DFT results

DD-PBE0 on HSE06 geometries gives a molybdenum atom occupying an indium lattice site in bixbyite In2O3 (charge +2, spin 1/2, on the In site with 6 O at a mean 2.19 Å, about C2 symmetry, nucleus: In with 6 O at 2.10 to 2.44 Å, 3.44 Å from the atom with the most spin, mean of 2 alike) (remark: the isotropic part lacks core polarization) an indium-115 isotropic HFC constant of 33.3 MHz and an axial hyperfine parameter b for indium-115 (with A∥ = a + 2b) of 0.58 MHz.